Computed values

a collision-limit estimate on PBE0-D3(BJ) predicts that the gas-phase reaction WOCl4 → WOCl3 + Cl (remark: not checked against measurements) has a log10 of an upper bound on the high-pressure rate constant in s⁻¹ (200 °C) of -13.4, a log10 of an upper bound on the high-pressure rate constant in s⁻¹ (300 °C) of -7.9 and a log10 of an upper bound on the high-pressure rate constant in s⁻¹ (400 °C) of -4.1. a collision-limit estimate on CCSD(T)//PBE0-D3(BJ) predicts that the gas-phase reaction WCl5(NEtMe) → WCl5 + NEtMe (remark: not checked against measurements; spin-orbit coupling is treated only roughly) has a log10 of an upper bound on the high-pressure rate constant in s⁻¹ (200 °C) of -4.5, a log10 of an upper bound on the high-pressure rate constant in s⁻¹ (300 °C) of -0.3 and a log10 of an upper bound on the high-pressure rate constant in s⁻¹ (400 °C) of 2.6. a collision-limit estimate on ωB97M-V//PBE0-D3(BJ) gives the gas-phase reaction AlCl2(iPr-amd) → AlCl2 + iPr-amd (iPr-amd: N,N'-diisopropylacetamidinato) (remark: not checked against measurements) a log10 of an upper bound on the high-pressure rate constant in s⁻¹ (200 °C) of -38.6, a log10 of an upper bound on the high-pressure rate constant in s⁻¹ (300 °C) of -28.2 and a log10 of an upper bound on the high-pressure rate constant in s⁻¹ (400 °C) of -21.0. a collision-limit estimate on ωB97M(2)//PBE0-D3(BJ) predicts that the gas-phase reaction PbEt4 → PbEt3 + Et (remark: not checked against measurements) has a log10 of an upper bound on the high-pressure rate constant in s⁻¹ (200 °C) of -5.3, a log10 of an upper bound on the high-pressure rate constant in s⁻¹ (300 °C) of -0.9 and a log10 of an upper bound on the high-pressure rate constant in s⁻¹ (400 °C) of 2.1. a collision-limit estimate on ωB97M-V//PBE0-D3(BJ) predicts that the gas-phase reaction Fe(CO)3 → Fe(CO)2 + CO (remark: not checked against measurements; spin-contaminated) has a log10 of an upper bound on the high-pressure rate constant in s⁻¹ (200 °C) of 4.5, a log10 of an upper bound on the high-pressure rate constant in s⁻¹ (300 °C) of 6.7 and a log10 of an upper bound on the high-pressure rate constant in s⁻¹ (400 °C) of 8.3. a collision-limit estimate on ωB97M-V//PBE0-D3(BJ) gives the gas-phase reaction V(NtBu)Me3 → V(NtBu)Me2 + Me (remark: not checked against measurements) a log10 of an upper bound on the high-pressure rate constant in s⁻¹ (200 °C) of -7.2, a log10 of an upper bound on the high-pressure rate constant in s⁻¹ (300 °C) of -2.8 and a log10 of an upper bound on the high-pressure rate constant in s⁻¹ (400 °C) of 0.3. a collision-limit estimate on ωB97M(2)//PBE0-D3(BJ) gives the gas-phase reaction Si(CH2Ph)F3 → SiF3 + CH2Ph (remark: not checked against measurements) a log10 of an upper bound on the high-pressure rate constant in s⁻¹ (200 °C) of -21.5, a log10 of an upper bound on the high-pressure rate constant in s⁻¹ (300 °C) of -14.3 and a log10 of an upper bound on the high-pressure rate constant in s⁻¹ (400 °C) of -9.3. a collision-limit estimate on r²SCAN-D4//PBE0-D3(BJ) predicts that the gas-phase reaction [AlHMe2]2 → 2 AlHMe2 (remark: not checked against measurements) has a log10 of an upper bound on the high-pressure rate constant in s⁻¹ (200 °C) of 2.3, a log10 of an upper bound on the high-pressure rate constant in s⁻¹ (300 °C) of 5.3 and a log10 of an upper bound on the high-pressure rate constant in s⁻¹ (400 °C) of 7.3. a collision-limit estimate on PBE0-D3(BJ) gives the gas-phase reaction Si(SiMe3)(OMe)3 → Si(OMe)3 + SiMe3 (remark: not checked against measurements) a log10 of an upper bound on the high-pressure rate constant in s⁻¹ (200 °C) of -17.0, a log10 of an upper bound on the high-pressure rate constant in s⁻¹ (300 °C) of -10.7 and a log10 of an upper bound on the high-pressure rate constant in s⁻¹ (400 °C) of -6.2. a collision-limit estimate on ωB97M(2)//PBE0-D3(BJ) gives the gas-phase reaction [GeF2]2 → 2 GeF2 (remark: not checked against measurements) a log10 of an upper bound on the high-pressure rate constant in s⁻¹ (200 °C) of 8.5, a log10 of an upper bound on the high-pressure rate constant in s⁻¹ (300 °C) of 10.1 and a log10 of an upper bound on the high-pressure rate constant in s⁻¹ (400 °C) of 11.2. a collision-limit estimate on PBE0-D3(BJ) gives the gas-phase reaction SnCl(NH2)3 → Sn(NH2)3 + Cl (remark: not checked against measurements) a log10 of an upper bound on the high-pressure rate constant in s⁻¹ (200 °C) of -24.8, a log10 of an upper bound on the high-pressure rate constant in s⁻¹ (300 °C) of -17.5 and a log10 of an upper bound on the high-pressure rate constant in s⁻¹ (400 °C) of -12.4. a collision-limit estimate on ωB97M-V//PBE0-D3(BJ) predicts that the gas-phase reaction WF(OH)5 → WF(OH)4 + OH (remark: not checked against measurements) has a log10 of an upper bound on the high-pressure rate constant in s⁻¹ (200 °C) of -18.1, a log10 of an upper bound on the high-pressure rate constant in s⁻¹ (300 °C) of -11.9 and a log10 of an upper bound on the high-pressure rate constant in s⁻¹ (400 °C) of -7.6. a collision-limit estimate on ωB97M(2)//PBE0-D3(BJ) gives the gas-phase reaction TaCl2(NH2)3 → TaCl2(NH2)2 + NH2 (remark: not checked against measurements) a log10 of an upper bound on the high-pressure rate constant in s⁻¹ (200 °C) of -20.5, a log10 of an upper bound on the high-pressure rate constant in s⁻¹ (300 °C) of -13.6 and a log10 of an upper bound on the high-pressure rate constant in s⁻¹ (400 °C) of -8.8. a collision-limit estimate on CCSD(T)//PBE0-D3(BJ) predicts that the gas-phase reaction LaCl2I → LaCl2 + I (remark: not checked against measurements) has a log10 of an upper bound on the high-pressure rate constant in s⁻¹ (200 °C) of -25.2, a log10 of an upper bound on the high-pressure rate constant in s⁻¹ (300 °C) of -18.0 and a log10 of an upper bound on the high-pressure rate constant in s⁻¹ (400 °C) of -13.0. a collision-limit estimate on CCSD(T)//PBE0-D3(BJ) gives the gas-phase reaction SiCl2(NMe2)2 → SiCl(NMe2)2 + Cl (remark: not checked against measurements) a log10 of an upper bound on the high-pressure rate constant in s⁻¹ (200 °C) of -34.8, a log10 of an upper bound on the high-pressure rate constant in s⁻¹ (300 °C) of -25.7 and a log10 of an upper bound on the high-pressure rate constant in s⁻¹ (400 °C) of -19.2. a collision-limit estimate on r²SCAN-D4//PBE0-D3(BJ) predicts that the gas-phase reaction In(nPr)3 → In(nPr)2 + nPr (remark: not checked against measurements) has a log10 of an upper bound on the high-pressure rate constant in s⁻¹ (200 °C) of -3.2, a log10 of an upper bound on the high-pressure rate constant in s⁻¹ (300 °C) of 1.1 and a log10 of an upper bound on the high-pressure rate constant in s⁻¹ (400 °C) of 4.1. a collision-limit estimate on CCSD(T)//PBE0-D3(BJ) gives the gas-phase reaction SiMe2(NH2)2 → SiMe2(NH2) + NH2 (remark: not checked against measurements) a log10 of an upper bound on the high-pressure rate constant in s⁻¹ (200 °C) of -31.7, a log10 of an upper bound on the high-pressure rate constant in s⁻¹ (300 °C) of -22.9 and a log10 of an upper bound on the high-pressure rate constant in s⁻¹ (400 °C) of -16.8. a collision-limit estimate on PBE0-D3(BJ) gives the gas-phase reaction Cr(CO)5(py) → Cr(CO)4(py) + CO (py: pyridine) (remark: not checked against measurements) a log10 of an upper bound on the high-pressure rate constant in s⁻¹ (200 °C) of 1.2, a log10 of an upper bound on the high-pressure rate constant in s⁻¹ (300 °C) of 4.3 and a log10 of an upper bound on the high-pressure rate constant in s⁻¹ (400 °C) of 6.5. a collision-limit estimate on ωB97M(2)//PBE0-D3(BJ) gives the gas-phase reaction SiMe3(OiPr) → SiMe3 + OiPr (remark: not checked against measurements) a log10 of an upper bound on the high-pressure rate constant in s⁻¹ (200 °C) of -35.9, a log10 of an upper bound on the high-pressure rate constant in s⁻¹ (300 °C) of -26.1 and a log10 of an upper bound on the high-pressure rate constant in s⁻¹ (400 °C) of -19.3. a collision-limit estimate on ωB97M-V//PBE0-D3(BJ) gives the gas-phase reaction InMe2(NHtBu) → InMe2 + NHtBu (remark: not checked against measurements) a log10 of an upper bound on the high-pressure rate constant in s⁻¹ (200 °C) of -12.8, a log10 of an upper bound on the high-pressure rate constant in s⁻¹ (300 °C) of -7.0 and a log10 of an upper bound on the high-pressure rate constant in s⁻¹ (400 °C) of -3.0. a collision-limit estimate on PBE0-D3(BJ) gives the gas-phase reaction AlHBr2 → AlBr2 + H (remark: not checked against measurements) a log10 of an upper bound on the high-pressure rate constant in s⁻¹ (200 °C) of -19.1, a log10 of an upper bound on the high-pressure rate constant in s⁻¹ (300 °C) of -12.9 and a log10 of an upper bound on the high-pressure rate constant in s⁻¹ (400 °C) of -8.5. a collision-limit estimate on CCSD(T)//PBE0-D3(BJ) gives the gas-phase reaction Ru(CO)4(N2) → Ru(CO)4 + N2 (remark: not checked against measurements; at the collision or kT/h limit) a log10 of an upper bound on the high-pressure rate constant in s⁻¹ (200 °C) of 13.0. a collision-limit estimate on ωB97M(2)//PBE0-D3(BJ) predicts that the gas-phase reaction Cu(nacnac)(PH3) → Cu(nacnac) + PH3 (nacnac: N,N'-dimethyl-2,4-pentanediiminato) (remark: not checked against measurements) has a log10 of an upper bound on the high-pressure rate constant in s⁻¹ (200 °C) of 3.6, a log10 of an upper bound on the high-pressure rate constant in s⁻¹ (300 °C) of 5.9 and a log10 of an upper bound on the high-pressure rate constant in s⁻¹ (400 °C) of 7.5. a collision-limit estimate on r²SCAN-D4//PBE0-D3(BJ) predicts that the gas-phase reaction [NbH5]2 → 2 NbH5 (remark: not checked against measurements) has a log10 of an upper bound on the high-pressure rate constant in s⁻¹ (200 °C) of -13.2, a log10 of an upper bound on the high-pressure rate constant in s⁻¹ (300 °C) of -7.6 and a log10 of an upper bound on the high-pressure rate constant in s⁻¹ (400 °C) of -3.7.